orthorhombic HgCaGe [No. 62] by r2SCAN+rVV10 => formation energy -0.54 eV per atom
tetragonal MnBaO2 [No. 122] by r2SCAN => formation energy -2.31 eV per atom
triclinic Ga5BaSi3 [No. 2] by r2SCAN => formation energy -0.22 eV per atom
V3Se5 [C2/m] by r2SCAN+rVV10 => formation energy -0.96 eV per atom
ScZn11 [Pm-3m] by r2SCAN => formation energy -0.18 eV per atom
BaIr2O6 [P4/m] by r2SCAN => formation energy -1.30 eV per atom
rhombohedral yttrium orthochromite [No. 161] by r2SCAN+U => formation energy -3.17 eV per atom
La2Tc3O9 [P-3c1] by r2SCANh => formation energy -2.50 eV per atom
trigonal Be2Co2FeSi [No. 164] by r2SCAN => formation energy -0.30 eV per atom
monoclinic Co2BaGeO6 [No. 12] by r2SCAN+U => formation energy -1.83 eV per atom
PbY2ZrO6 [C2] by r2SCAN => formation energy -3.23 eV per atom
monoclinic PtSb2S4 [No. 12] by r2SCAN+rVV10 => formation energy -0.30 eV per atom
antiperovskite SnBa3O [No. 221] by r2SCAN+rVV10 => formation energy -1.67 eV per atom
Pb6S5 [C2/m] by r2SCAN+rVV10 => formation energy -0.51 eV per atom
Ba2GaO3 [P-1] by r2SCAN => formation energy -2.48 eV per atom
monoclinic Ir2TiO6 [No. 4], no spin by r2SCAN+rVV10 => formation energy -1.76 eV per atom